Within DFT-PBE, tetragonal NbTiSr<sub>2</sub>O<sub>6</sub> (I4/m, No. 87) is found to have a cell parameter a of 5.646 Å and a cell parameter along the c axis of 8.026 Å. In experiments on NbAl3 (I4/mmm), a = 3.844, c = 8.605 Å (D022). In experiments on NbAl3 (DO22, I4/mmm), the density is 4.5 g/cm³ (approximate). D022 NbAl3 (I4/mmm) was studied in DFT-PBEsol, where its cell parameter a equals 3.823 Å, its cell parameter along the c axis equals 8.566 Å, its crystallographic density D<sub>x</sub> equals 4.611 g/cm3, its nearest-neighbor distance averaged over all atoms equals 2.703 Å and its average nearest-neighbor distance around Nb (CN = 12) equals 2.815 Å. Si incorporated on the B sublattice (site 2 of 2) in orthorhombic GaB<sub>2</sub>P<sub>3</sub> (Cmc2<sub>1</sub>, No. 36) (12.5% Si substitution) was studied in DFT-PBE, where its cell parameter a equals 3.451 Å, its cell parameter along the b axis equals 18.38 Å, its cell parameter along the c axis equals 5.659 Å, its average distance from the dopant site to its 4 nearest neighbors equals 2.220 Å and its change in cell volume per atom equals 3.824 %. trigonal Mg<sub>4</sub>GeSiO<sub>8</sub> (P3m1, No. 156) was studied in DFT-PBE, where its cell parameter a equals 6.037 Å and its cell parameter along the c axis equals 4.906 Å.